r2SCAN+rVV10 run on 2D NbOBr2 (monolayer, NbOI2 prototype), in a form with the cell's two metals shifted opposite ways, on the polar form's lattice (remark: not checked against measurements) finished: energy relative to the polar form = 7.07 meV per 8-atom cell
GGA-PBEsol run on an NbOI2-type monolayer of NbOI2, at +2% strain along the metal-oxygen chain axis with the other axis held, in a form with no polar shift, on the polar form's lattice (remark: not checked against measurements) finished: energy relative to the polar form = 62.00 meV per 8-atom cell
r2SCAN+rVV10 run on 2D NbOCl2 (monolayer, NbOI2 prototype), at +4% biaxial strain, in a form with the cell's two metals shifted opposite ways, on the polar form's lattice (remark: not checked against measurements) finished: energy relative to the polar form = 18.49 meV per 8-atom cell